Simulation summary

Formula  Symmetry  Functional  Vibrational contribution to the free energy at 50 K [meV per atom]  Vibrational contribution to the free energy at 100 K [meV per atom]  Vibrational contribution to the free energy at 200 K [meV per atom]  Vibrational contribution to the free energy at 298 K [meV per atom]  Vibrational contribution to the free energy at 600 K [meV per atom]  Vibrational contribution to the free energy at 1000 K [meV per atom]
A15 PtV3  No. 223  DFT-r2SCAN  36  34  19  -6  -126  -343